First-principles data

1. Sb2SeTe2 in Cm, two-dimensional structure, 2L: r²SCAN+rVV10 (remark: doubtful) E_vac − E_VBM 5.2 eV